Calculated properties

crystal; symmetry; system; functional; remark; isotropic ¹¹⁹Sn hyperfine coupling constant A_iso [MHz]; ¹¹⁹Sn dipolar hyperfine coupling T (A∥ = a_iso + 2T) [MHz]
cassiterite (SnO2); -; complex of N incorporated on the O sublattice and N incorporated on the O sublattice, charge 0, spin 1, about C2h symmetry, nucleus: Sn with 6 O at 2.06 to 2.07 Å, 3.79 Å from the atom with the most spin, mean of 4 alike; r²SCAN on HSE06 geometries; the isotropic part lacks core polarization; 8.80; -0.59
monoclinic HfO2; P2_1/c; complex of Sn incorporated on the Hf sublattice and a N interstitial defect, charge +2, spin 1/2, about C1 symmetry, nucleus: Sn with 6 O at 2.03 to 2.29 Å, part of the defect, 3.3 Å from the atom with the most spin; r²SCAN on HSE06 geometries; the isotropic part lacks core polarization; -77.1; -5.43
alpha-quartz SiO2; P3221; Al on Si's site next to Sn on Si's site, charge 0, spin 1/2, about C1 symmetry, nucleus: Sn with 4 O at 1.89 to 1.98 Å, part of the defect, 1.98 Å from the atom with the most spin; HSE06 hybrid DFT; "HSE06, which gave the structure, may spread the hole too far; the isotropic part lacks core polarization"; 310; 8.94
Si; -; complex of substitutional Sn and a Ni interstitial defect, charge +1, spin 1/2, about Cs symmetry, nucleus: Sn with 4 Si at 2.51 to 2.66 Å and 1 Ni at 2.52 Å, part of the defect, 2.52 Å from the atom with the most spin; HSE06 hybrid DFT; "sensitive to the k-mesh; the isotropic part lacks core polarization"; -51.4; -122